First-principles data

Formula; Symmetry; Theory; Remark; Mixing energy relative to ZrCl4 and ZrBr4 in the P2/c structure [meV atom⁻¹]
Zr2Br3Cl5; #1; TPSS; doubtful: it includes the strain energy of another functional's geometry; 0.342